DFT results

GeHfS2Te2 (P-3m1, No. 164) / rev-vdW-DF2 / density of electronic states g(E) within roughly 0.2 eV on either side of the Fermi level: 0.310 states/eV per atom
HgGa4As4Se (R3m) / PET-MAD-S 1.6+D3(BJ) (machine-learned potential) / heat of formation: -0.4 eV atom⁻¹
In6WO12 (R-3), +3.6% uniaxial strain along [0001], other dimensions held / r2SCAN meta-GGA / mean distance to the closest neighbouring atom: 2.033 angstrom / shortest In–X distance (X in the first shell): 2.084 angstrom / d_max from In to its first coordination shell: 2.336 angstrom
Zr4Pt2NiPd (P1, No. 1), P1 order with 56% unlike pairs / r2SCAN+rVV10 (remark: doubtful: it includes the strain energy of another functional's geometry) / relative energy E_rel (reference: Pm ordering): -2.455 meV per atom
NpAlGa (P6/mmm, No. 191) / PBEsol+SOC / density of electronic states g(E) within roughly 0.4 eV on either side of the Fermi level: 1.379 states/eV per atom / largest atomic spin magnetic moment: 3.195 μ_B / maximum absolute local orbital moment: 2.487 μ_B
ordered Cd0.375Zn0.625Te (R3m, No. 160) / bond-order (force field) (remark: without LO-TO splitting) / highest optical phonon frequency at Γ: 232 cm^-1
AgCoCu2Al6 (P3m1) / r2SCAN meta-GGA / volume: 15 Å3/atom
Fe7Co3PdNi3 (P4mm), +3.6% shear strain between [001] and [100] / r2SCAN meta-GGA / density of electronic states g(E) within roughly 0.4 eV on either side of the Fermi level: 0.693 states/eV per atom / spin polarisation in the vicinity of the Fermi level: -59.63 % / largest atomic spin magnetic moment: 3.016 μ_B
LaNi (Cmcm, No. 63) / r2SCAN+rVV10 / volume: 22 Å3/atom
Ag2Te3 (Fdd2, No. 43) / PBEsol+D3 / density of electronic states g(E) within roughly 0.2 eV on either side of the Fermi level: 0.120 states/eV per atom
ScYSe3 (P21/m, No. 11) / DFT (PBEsol) / electron effective mass: 0.83 m_0
Y2Pd3ZnSi4 (P-4m2), +2% biaxial strain in the (001) plane, other dimensions held / OFR2 / density of electronic states g(E) within roughly 0.2 eV on either side of the Fermi level: 0.310 states/eV per atom / elastic strain energy: 9.902 meV per atom / mean in-plane stress σ∥ (positive = tensile): 4.848 GPa